Simulation summary

rev-vdW-DF2 gives MoO2Cl2(ads) on Cl-precovered Mo(110) with an Cl areal density of 5.3 × 10^14 cm⁻² (cell cross-section 1.12 nm^2) (remark: the layer rearranges into a higher form than its reference, and a lower one may exist; an adsorbed state may be short-lived; it may split as it lands) a net Bader charge on the adsorbate of -2.15 e, a work function change on adsorption of 0.57 eV and a highest harmonic wavenumber of the adsorbate of 522 cm-1.
rev-vdW-DF2 predicts that RhCl adsorbed on the Rh(211) surface precovered with 5.6 × 10^14 CO/cm² (cell cross-section 1.07 nm^2) has a net Bader charge on the adsorbate of -0.16 e, a work function change on adsorption of -0.10 eV and a highest harmonic wavenumber of the adsorbate of 242 cm-1.
r²SCAN+rVV10 predicts that AlMe2(OiPr) adsorbed on hydroxylated bixbyite Y2O3(111), with 3.1 bridging OH per nm² (intact molecule, surface coverage 0.52 nm^-2) has a net Bader charge on the adsorbate of -0.01 e and a vacuum level shift on adsorption of 0.31 eV.
r²SCAN+rVV10 gives benzotriazole adsorbed on Ru(0001), with a quarter layer of O in hcp hollows (2×2) (coverage 0.99 per nm², intact) a net Bader charge on the adsorbate of -0.16 e and a work function change on adsorption of -1.56 eV.